Simulation summary

AgTiZr2 [P42/mmc] by PET-MAD-S 1.6 (machine-learned potential) => E_form 0.04 eV per atom
Ga4S4TeSe [Imm2] by DFT-r2SCAN => E_form -0.74 eV per atom
YRu2GaSi [I4mm] by DFT-HSE06 (remark: doubtful: it includes the strain energy of another functional's geometry) => E_form -0.82 eV per atom
In4N3As [Pm], on the lattice of In4N3P by v2-sregTM => density of states N(E) averaged over approximately EF ± 0.2 eV 0.084 states/eV per atom
MgY3GaSi [I4/mmm] by PET-OMAD-S (machine-learned potential) => transverse wave speed cT in a polycrystalline solid 2.091 km/s, Debye characteristic temperature from elastic data 245.9 K
YC3O6H3 [R3m] by HLE16 => ε∞ (isotropic average) 2.751, static refractive index n(0) averaged over directions 1.659, ne − no -0.029
PbSi5C6 [P31m] by DFT-PBEsol => hole effective mass (harmonic mean over directions) 0.649 m_0, G_VRH 154.9 GPa, isotropic Young's modulus in the Voigt–Reuss–Hill (VRH) scheme 368.8 GPa, single-crystal elastic constant C11 427.2 GPa, single-crystal elastic constant C12 103.2 GPa
MoW3Ge8 [Immm] by DFT-r2SCAN => mean atomic volume 15.1 A^3/atom